{"formula": "reaction Ru(Me-amd)2(CO)2* → Ru(Me-amd)(CO)2* + Me-amd* on Ru(0001)", "case": "Me-amd: N,N'-dimethylacetamidinate", "xc": "harmonic transition-state theory on r2SCAN+rVV10//rev-vdW-DF2", "remark": "the same calculation in rev-vdW-DF2 missed its lab check on barriers; DFT didn't follow the whole path", "log10 of the forward rate constant in s⁻¹ (200 °C)": 11.6, "log10 of the forward rate constant in s⁻¹ (300 °C)": 11.9, "log10 of the forward rate constant in s⁻¹ (400 °C)": 12.1, "log10 of the backward rate constant in s⁻¹ (300 °C, per site at unit coverages)": -3.8, "log10 of the reaction probability per collision from the gas (300 °C)": 0.0}